DFT results

| compound | space group | theory | average longitudinal optical (LO) phonon energy [meV] |
|---|---|---|---|
| orthorhombic Lu₃TaO₇ | C222₁ | DFT (r2SCAN) | 70 |